DFT results

PBEsol gives an atomically thin sheet of Bi2ScSbTe6 (remark: doubtful) a valence band maximum below the vacuum level of 5.52 eV.
HSE06@PBE predicts that an atomically thin sheet of InTeI (uniaxial strain ε_xx = +3%, x ∥ shortest lattice vector) has a valence band maximum below the vacuum level of 6.75 eV.
PBEsol gives an atomically thin sheet of GeSnCl4 a valence band maximum below the vacuum level of 6.94 eV.
r2SCAN gives an atomically thin sheet of W2SSe3 (ε_yy = +1.6%, other strain components zero, y in-plane and ⊥ shortest lattice vector) (remark: doubtful) a valence band maximum below the vacuum level of 5.64 eV.
HSE06@PBE gives a sheet of SnSe2 (-1.2% biaxial strain in its plane) a valence band maximum below the vacuum level of 6.39 eV.
PBEsol gives a sheet of In2SeS (remark: doubtful) a valence band maximum below the vacuum level of 6.19 eV.
PBEsol gives an atomically thin sheet of Tl2Ga2S3Te (remark: doubtful) a valence band maximum below the vacuum level of 5.23 eV.
HSE06@PBE predicts that a sheet of GeSe (+1.6% uniaxial strain in its plane, at right angles to a shortest lattice vector) (remark: doubtful) has a valence band maximum below the vacuum level of 6.49 eV.
LDA gives an atomically thin sheet of PbSe a valence band maximum below the vacuum level of 4.58 eV.
PBE gives an atomically thin sheet of Mo2SSe3 (+1.5% in-plane biaxial strain) (remark: doubtful) a valence band maximum below the vacuum level of 5.63 eV.
PBE predicts that an atomically thin sheet of GeTe has a valence band maximum below the vacuum level of 4.24 eV.
PBE predicts that a sheet of WS2 (+1% uniaxial strain along a shortest lattice vector) has a valence band maximum below the vacuum level of 5.68 eV.
PBEsol gives an atomically thin sheet of InSe (-1.5% in-plane biaxial strain) a valence band maximum below the vacuum level of 6.09 eV.
LDA gives an atomically thin sheet of Ge2PBr (+2.4% in-plane biaxial strain) a valence band maximum below the vacuum level of 5.86 eV.
PBE predicts that a sheet of Hf2TiSnS8 (+1.5% uniaxial strain in its plane, at right angles to a shortest lattice vector, other dimensions held) has a valence band maximum below the vacuum level of 6.37 eV.
WC gives a sheet of Sb2S3 a valence band maximum below the vacuum level of 5.80 eV.
PBE predicts that an atomically thin sheet of AgP2BiS6 (remark: doubtful) has a valence band maximum below the vacuum level of 6.21 eV.
TPSS gives an atomically thin sheet of ScSbSe2Te (remark: doubtful) a valence band maximum below the vacuum level of 4.72 eV.
LDA+SOC gives an atomically thin sheet of HfZrSe6 (+2% in-plane biaxial strain) (remark: doubtful) a valence band maximum below the vacuum level of 5.44 eV.
PW91 gives an atomically thin sheet of GaHO2 a valence band maximum below the vacuum level of 5.88 eV.
PBEsol predicts that an atomically thin sheet of WTe2 has a valence band maximum below the vacuum level of 3.98 eV.
HSEsol predicts that an atomically thin sheet of Mo2S3Se (remark: doubtful) has a valence band maximum below the vacuum level of 6.44 eV.
HSE06 gives a sheet of InGaSe2 (remark: doubtful) a valence band maximum below the vacuum level of 6.49 eV.
r2SCAN+SOC predicts that a sheet of BiSbS3 (remark: doubtful) has a valence band maximum below the vacuum level of 6.16 eV.